We ran r2SCAN on V2Zn2C [R-3m] (remark: doubtful: two programs disagree under PBEsol) and found that its cell parameter along the c axis is 26.50 Å.
When Pd$_{3}$PtSr$_{2}$ [R-3m, rhombohedral] (+0.8% (10-10) biaxial strain) is calculated with r2SCAN, the cell parameter along the c axis is 13.66 Å, the volumetric mass density is 9.411 g/cm³, the avg. NN distance r$_{NN}$ is 2.922 Å, the minimum first-shell distance around Sr is 3.225 Å, the longest Sr bond length in the first coordination shell is 3.432 Å and the perpendicular strain ε$_{⊥}$ along the (10-10) normal is -0.743 %.
We ran r2SCAN on V$_{2}$YLaO$_{8}$ [I-4, tetragonal] (-2% (100) biaxial strain) and found that its cell parameter along the c axis is 11.35 Å, its volumetric mass density is 5.115 g/cm³, its avg. NN distance r$_{NN}$ is 1.832 Å, its minimum first-shell distance around O is 1.713 Å, its longest O bond length in the first coordination shell is 1.723 Å and its perpendicular strain ε$_{⊥}$ along the (100) normal is 2.145 %.
When NOBrF$_{4}$ [I4cm, tetragonal] (3 GPa) is calculated with HSE06+D3 (remark: doubtful: two programs disagree under rVV10), the cell parameter along the c axis is 10.34 Å.
We ran r2SCAN on AlB$_{2}$ [P6/mmm, hexagonal] (uniaxial strain ∥ [11-20]: +2.4%) and found that its cell parameter along the c axis is 3.267 Å, its volumetric mass density is 3.119 g/cm³, its avg. NN distance r$_{NN}$ is 1.941 Å, its minimum first-shell distance around B is 1.725 Å, its longest B bond length in the first coordination shell is 1.757 Å and its avg. transverse strain ε$_{T}$ is -0.112 %. In experiments on unstrained AlB2 (AlB2 type, P6/mmm), a = 3.006, c = 3.247 Å. In experiments on unstrained AlB2 (P6/mmm), the density is 3.19 g/cm³ (298 K).
When Mn$_{3}$Nb$_{2}$Ti [P4/mmm, tetragonal] (uniaxial strain ∥ [100]: -0.5%) is calculated with r2SCAN, the cell parameter along the c axis is 9.067 Å, the volumetric mass density is 7.985 g/cm³, the avg. NN distance r$_{NN}$ is 2.611 Å, the minimum first-shell distance around Mn is 2.604 Å, the longest Mn bond length in the first coordination shell is 2.637 Å and the avg. transverse strain ε$_{T}$ is 0.104 %.
When ZrRb$_{2}$Cl$_{6}$ [R-3, rhombohedral] (+3.6% (11-20) biaxial strain) is calculated with r²SCAN+D3(BJ), the cell parameter along the c axis is 18.10 Å, the volumetric mass density is 2.918 g/cm³, the avg. NN distance r$_{NN}$ is 2.698 Å, the minimum first-shell distance around Zr is 2.471 Å, the longest Zr bond length in the first coordination shell is 2.482 Å and the perpendicular strain ε$_{⊥}$ along the (11-20) normal is -1.937 %. Experimentally, unstrained ZrRb2Cl6 (Fm-3m) has a density of 2.94 g/cm³ (298 K).
When KB$_{3}$S$_{5}$ [P1, triclinic] (uniaxial strain ∥ [010]: -2.4%) is calculated with HSE06 (remark: doubtful: two programs disagree under PBEsol), the cell parameter along the c axis is 6.451 Å.